We ran PBEsol on HSE06 geometries on the H_i-Si_C complex in 4H-carborundum (P63mc) (4H polytype, charge 0, spin 1/2, on the hexagonal site of C, about Cs symmetry, nucleus: Si with 4 C at 1.87 to 1.89 Å, 6.48 Å from the atom with the most spin) (remark: this charge is never the stable one; the isotropic part lacks core polarization) and found that its isotropic hyperfine interaction with the ²⁹Si nucleus is -19.7 MHz and its ²⁹Si anisotropic hyperfine parameter b (with A∥ = a + 2b) is -1.48 MHz.

We ran PBEsol on HSE06 geometries on the point defect O_i in beta-trisilicon tetranitride (charge -1, spin 1/2, about Cs symmetry, nucleus: Si with 4 N at 1.74 Å, 3.06 Å from the atom with the most spin) (remark: this charge is never the stable one; the isotropic part lacks core polarization) and found that its isotropic hyperfine interaction with the ²⁹Si nucleus is -1.54 MHz and its ²⁹Si anisotropic hyperfine parameter b (with A∥ = a + 2b) is -0.53 MHz.

When the O_i-Zn_Si complex in elemental silicon-I (charge -1, spin 1/2, about Cs symmetry, nucleus: Si with 4 Si at 2.32 to 2.37 Å, 2.32 Å from the atom with the most spin, mean of 2 alike) is calculated with PBEsol on HSE06 geometries (remark: the isotropic part lacks core polarization), the isotropic hyperfine interaction with the ²⁹Si nucleus is -20.0 MHz and the ²⁹Si anisotropic hyperfine parameter b (with A∥ = a + 2b) is -2.45 MHz.

We ran DD-PBE0 on HSE06 geometries on the N_O-Mg_Si complex in alpha-quartz silicon(IV) oxide (P3221) (charge +1, spin 1, about C1 symmetry, nucleus: Si with 4 O at 1.59 to 1.83 Å, 2.92 Å from the atom with the most spin) (remark: the isotropic part lacks core polarization) and found that its isotropic hyperfine interaction with the ²⁹Si nucleus is -12.1 MHz and its ²⁹Si anisotropic hyperfine parameter b (with A∥ = a + 2b) is -1.74 MHz.